Calculated properties

orthorhombic Hf₃SiO in Cmcm by SevenNet-0 (machine-learned potential) => average volume per atom 16 Å3/atom
trigonal In₂TeSe in P3m1, P3m1 order with 0% unlike pairs by HSE06+D3 => average volume per atom 33 Å3/atom
NaTe in P63/mmc, at 0.5 GPa by DFT-r2SCAN (remark: doubtful: the cell's symmetry or starting geometry may have kept it from a lower structure) => average volume per atom 31 Å3/atom
tetragonal Zr-Ti-Mo compound ZrTi₂Mo in P4/mmm by DFT-r2SCAN => average volume per atom 18 Å3/atom
orthorhombic HfSn₂SiO₈ in Immm by SevenNet-0 (machine-learned potential) => average volume per atom 11 Å3/atom
monoclinic scandium hafnium nitride (Sc₅HfN₅) in C2/m, at 3 GPa by MACE-MPA-0 (machine-learned potential) => average volume per atom 12 Å3/atom
orthorhombic cobalt nickel silicide (CoNiSi₄) in Pmmn, -1.5% biaxial strain in the (100) plane by MACE-MPA-0 (machine-learned potential) => average volume per atom 13 Å3/atom
tetragonal Sr₂Li₂STeF₂ in P4mm by DFT (LDA) => average volume per atom 18 Å3/atom
Cu4HfZrSe6 in Pm, +0.8% uniaxial strain along [010] by PET-OMAD-S+D3(BJ) (machine-learned potential) => average volume per atom 19 Å3/atom
hexagonal V-Cu compound VCu₃ in P6₃/mmc by OFR2 (remark: not the ground state) => average volume per atom 12 Å3/atom
trigonal ZrP₂O₆F₂ in P3̄m1 by DFT (LDA) => average volume per atom 13 Å3/atom
rhombohedral Ti-Ta-Co-Ni compound TiTaCo₃Ni in R3m by DFT-PBEsol => average volume per atom 12 Å3/atom
rhombohedral zirconium gallium carbide (Zr₅Ga₂C₃) in R3̄m by DFT-PBEsol => average volume per atom 16 Å3/atom
trigonal Nb-Ta-Mo compound Nb₄Ta₃Mo₂ in P3̄m1 by MACE-MPA-0 (machine-learned potential) => average volume per atom 18 Å3/atom
monoclinic CuNCO in Cm, +1.2% uniaxial strain along [010] by DFT-PBEsol => average volume per atom 14 Å3/atom
tetragonal Zr-Pt-Co compound ZrPt₅Co₂ in I4/mmm, spins alternating (110) planes by DFT-PBEsol => average volume per atom 15 Å3/atom